We ran DD-PBE0 on HSE06 geometries on a substitutional platinum impurity at the germanium site (Pt_Ge) in rutile GeO2 (P4_2/mnm) (charge +1, spin 1/2, about D2h symmetry, nucleus: Ge with 6 O at 1.87 to 1.93 Å, 3.47 Å from the atom with the most spin, mean of 4 alike) and found that its ⁷³Ge NQCC (eQV_zz/h) is 18.8 MHz and its atomic spin population (Voronoi partitioning) is -0.001 electrons.